Simulation summary

Q: What does DFT-r2SCAN give for Ga4BiSb3 (R3m)?
A: The net spin moment is 0.0 μB/atom.

Q: What does r2SCAN+rVV10 give for LaVSb3 (Pbcm)?
A: The net spin moment is 0.0 μB/atom.

Q: What does r2SCAN+U give for V2SiO4 (Imma)?
A: The net spin moment is 0.0 μB/atom.

Q: What does r2SCAN+rVV10 give for KLaP2S6 (P21/c)?
A: The net spin moment is 0.0 μB/atom.

Task: estimate the DFT-PBEsol result for CaGa3AlThN6 (P1).
Answer: net spin moment 0.0 μB/atom

Task: estimate the r2SCAN+rVV10 result for LuTe (P63/mmc).
Answer: net spin moment 0.0 μB/atom

Q: What does DFT-r2SCAN give for CuAl3Se (R-3m)?
A: The net spin moment is 0.0 μB/atom.

Q: What does DFT-r2SCAN give for CsBa5Ta4Nb2O18 (P-6m2)?
A: The net spin moment is 0.0 μB/atom.

Q: What does DFT-r2SCAN give for ordered AlGe0.5Si0.5As (P3m1)?
A: The net spin moment is 0.0 μB/atom.

Task: estimate the r2SCAN+U result for ZrWO4 (R-3m).
Answer: net spin moment 0.0 μB/atom

Q: What does DFT-r2SCAN give for Ca3NdCu2Al2O10 (P21) (remark: 4f moments left out)?
A: The net spin moment is 0.0 μB/atom.

Task: estimate the DFT-r2SCAN result for Ca2Al3Zr16N21 (R3m).
Answer: net spin moment 0.0 μB/atom